* wurtzite gallium mononitride, F(i) defect, charge +1, atom: F with 1 N at 1.52 Å and 1 Ga at 1.92 Å, part of the defect: PBEsol ΔSCF on r2SCAN geometries (remark: such values missed their lab check, which had only other elements; less sure, as charge may have moved towards the hole) ΔEB(F 1s) relative to F_N (q = +2) -0.16 eV
* dried amorphous SiO2, with strained, exposed Si and 1.4 free OH per nm², F atom (bonded to B; one of 3 alike) of intact adsorbed BF3, coverage 0.69 per nm²: HSE06 ΔSCF on r2SCAN+rVV10 geometries (remark: not checked against measurements; one small patch, and a learned potential made the glass; the surface is metastable, as it has a lower form; at best metastable, as a reacted form is lower) F 1s CLS vs. B-bonded F in gas-phase BF3 -3.56 eV
* (110) surface of molybdenum with a 2×1 superstructure of oxygen in threefold hollows at half-monolayer coverage, F atom (in F3S; bonded to S; F-S 1.55 Å; one of 2 alike) of reacted SF6 (split into F3S (on O) and 3 × F (on Mo)), at a coverage of 0.89/nm²: r2SCAN ΔSCF on r2SCAN+rVV10 geometries (remark: not checked against measurements; other products may be lower) F 1s CLS vs. S-bonded F in gas-phase SF6 (WF of the adsorbate-free surface added) -2.44 eV, initial-state part of BE(F 1s) + Φ(adsorbate-free surface) − BE(1s of S-bonded F in SF6 gas) 1.10 eV, electronic relaxation part of the work-function-corrected fluorine 1s XPS shift vs. F attached to S in SF6 vapour (Φ of the adsorbate-free surface added) -3.54 eV
* Cl/Si(100)-(2×1) (1 ML, one Cl per dimer atom), F atom (in F4Hf; bonded to Hf, and to Si of the surface) of reacted HfF4 (turned into ClF4Hf (with Cl from the slab, on Si)), at a coverage of 0.85/nm²: r2SCAN ΔSCF on r2SCAN+rVV10 geometries (remark: not checked against measurements; other products may be lower) F 1s CLS vs. Hf-bonded F in gas-phase HfF4 -0.62 eV, F 1s binding-energy shift excluding final-state relaxation, relative to F bound to Hf in gaseous HfF4 1.50 eV, final-state component ΔE_final of the F 1s shift from F bonded to Hf in HfF4 gas -2.12 eV
* bare NiSi(010), in the setting Pnma, whose b is the shortest axis, F atom (bonded to Si of the surface; one of 2 alike) of reacted F2 (split into 2 × F (on Si)), coverage 0.89 per nm²: RPBE ΔSCF on r2SCAN+rVV10 geometries (remark: not checked against measurements; the thin slab distorts; the surface is metastable, as it has a lower form; other products may be lower) F 1s binding energy plus the adsorbate-free surface's work function, minus the same level's binding energy for F bonded to F in gas-phase F2 -7.19 eV
* clean RuAl(110) surface, F atom (bonded to Al and Ru of the surface) of reacted WF6 (split into F4W (on Al and Ru) and 2 × F (on Al and Ru)), at a coverage of 1.00/nm²: PBEsol ΔSCF on r2SCAN+rVV10 geometries (remark: not checked against measurements; other products may be lower) F 1s CLS vs. W-bonded F in gas-phase WF6 (WF of the adsorbate-free surface added) -4.26 eV
* amorphous HfO2 with 6.7 OH groups/nm², F atom (bonded to W; accepting an H bond from O; one of 4 alike) of intact adsorbed WF6, at a coverage of 0.84/nm²: HSE06 ΔSCF on r2SCAN+rVV10 geometries (remark: not checked against measurements; one small patch, and a learned potential made the glass; partly dissociated, with a bond stretched by over 18%; a bond of the surface opens) F 1s CLS vs. W-bonded F in gas-phase WF6 -3.78 eV
* bare MgO(100), F atom (bonded to W, and to Mg of the surface; one of 4 alike) of intact adsorbed WF6, coverage 0.71 per nm²: r2SCAN ΔSCF on r2SCAN+rVV10 geometries (remark: not checked against measurements; a bond of the surface opens; less sure, as electrons probably drifted into a level that the hole pulls down) F 1s CLS vs. W-bonded F in gas-phase WF6 -2.89 eV, final-state component ΔE_final of the F 1s shift from F bonded to W in WF6 gas -1.06 eV
* bare C54-TiSi2(001), F atom (bonded to Ti of the surface; one of 3 alike) of reacted SF6 (split into F3S (on Si) and 3 × F (on Ti)), coverage 0.64 per nm²: PBEsol ΔSCF on r2SCAN+rVV10 geometries (remark: not checked against measurements; the thin slab distorts; the surface is metastable, as it has a lower form; other products may be lower) F 1s CLS vs. S-bonded F in gas-phase SF6 (WF of the adsorbate-free surface added) -7.06 eV
* clean (0001)-oriented α-Al2O3 surface, F atom (bonded to Mo; F-Mo 1.83 Å; one of 3 alike) of intact adsorbed MoF6, at a coverage of 0.73/nm²: r2SCAN ΔSCF on r2SCAN+rVV10 geometries (remark: not checked against measurements; partly dissociated, with a bond stretched by over 18%; at best metastable, as a reacted form is lower; a bond of the surface opens; less sure, as electrons probably drifted into a level that the hole pulls down) F 1s CLS vs. Mo-bonded F in gas-phase MoF6 -2.59 eV, final-state component ΔE_final of the F 1s shift from F bonded to Mo in MoF6 gas -1.44 eV
* hydroxylated monoclinic ZrO2(-111), with 4.5 bridging OH per nm², F atom (bonded to Zr of the surface; one of 2 alike) of reacted XeF2 (split into Xe (with no bond to the surface) and 2 × F (on Zr)), coverage 0.75 per nm²: HSE06 ΔSCF on r2SCAN+rVV10 geometries (remark: not checked against measurements; other products may be lower) F 1s CLS vs. Xe-bonded F in gas-phase XeF2 -3.06 eV
* amorphous InGaZnO4 with 6.9 OH per nm², F atom (bonded to B, and to Ga of the surface) of intact adsorbed BF3, coverage 0.86 per nm²: HSE06 ΔSCF on r2SCAN+rVV10 geometries (remark: not checked against measurements; one small patch, and a learned potential made the glass; the surface is metastable, as it has a lower form; partly dissociated, with a bond stretched by over 18%; a bond of the surface opens) F 1s CLS vs. B-bonded F in gas-phase BF3 -3.84 eV
* ruthenium (0001) bearing a complete H adlayer in the fcc positions, F atom (bonded to 3 Ru of the surface; accepting an H bond from F) of reacted F2 (split into HF (with H from the slab, with no bond to the surface) and F (on Ru)), at a coverage of 0.99/nm²: PBEsol ΔSCF on r2SCAN+rVV10 geometries (remark: not checked against measurements; other products may be lower) F 1s binding energy plus the adsorbate-free surface's work function, minus the same level's binding energy for F bonded to F in gas-phase F2 -8.50 eV
* bare W(110), F atom (bonded to Mo; one of 3 alike) of intact adsorbed MoF6, coverage 0.88 per nm²: r2SCAN ΔSCF on r2SCAN+rVV10 geometries (remark: not checked against measurements; partly dissociated, with a bond stretched by over 18%; at best metastable, as a reacted form is lower) F 1s CLS vs. Mo-bonded F in gas-phase MoF6 (WF of the adsorbate-free surface added) -5.04 eV, initial-state part of BE(F 1s) + Φ(adsorbate-free surface) − BE(1s of Mo-bonded F in MoF6 gas) -2.32 eV, electronic relaxation part of the work-function-corrected fluorine 1s XPS shift vs. F attached to Mo in MoF6 vapour (Φ of the adsorbate-free surface added) -2.72 eV
* β-Si3N4 (0001) facet functionalized with NH2 at 6.0/nm² and NH at 6.0/nm², F atom (bonded to C; 1.7 Å above the adsorbate-free surface's top heavy atom; one of 3 alike) of intact adsorbed hexafluoroacetylacetone (enol), at a coverage of 0.67/nm²: PBEsol ΔSCF on r2SCAN+rVV10 geometries (remark: not checked against measurements; at best metastable, as a reacted form is lower) F 1s core-level shift vs. C-bonded F lying 1.34 Å from its non-hydrogen neighbour in gaseous Hhfac -2.74 eV
* (111)-oriented TiN with O on every N site of the next growth layer and H attached to one of every three such O atoms, F atom (bonded to Mo; F-Mo 1.84 Å) of intact adsorbed MoF6, at a coverage of 1.08/nm²: RPBE ΔSCF on r2SCAN+rVV10 geometries (remark: not checked against measurements; an idealized termination; may be in another magnetic state; a bond of the surface opens) F 1s CLS vs. Mo-bonded F in gas-phase MoF6 (WF of the adsorbate-free surface added) -5.30 eV